DFT (r2SCAN) predicts that Ir2CuAl4 (R-3m) ((0001) biaxial strain, ε = +0.5%) has a volume of 14.7 Å³ per atom. SevenNet-l3i5 (machine-learned potential) predicts that MoAu5 (P2/m) has a volume of 18.0 Å³ per atom. GFN1-xTB (tight binding) gives Ti5N4 (I4/m) a volume of 10.2 Å³ per atom. SevenNet-l3i5 (machine-learned potential) gives W2TiTa2C5 (R3m) a volume of 10.8 Å³ per atom.